[PBEsol ΔSCF on r²SCAN+rVV10 geometries] α-cristobalite SiO2(101) with 4.9 single silanols per nm², N atom (in F4H3N2W; bonded to H, N and W; donating an H bond to O) of the adsorbed product of the step O-WF5* + N2H4 → O-WF4(NHNH2)* + HF (earlier: WF6 binds at O-H and loses F as HF), coverage 0.61 per nm² (remark: its lab check passed, but had no case like this; the product may have lower forms): BE(N 1s) relative to E_vac of the surface prior to adsorption (single-line experimental calibration) = 405.57 eV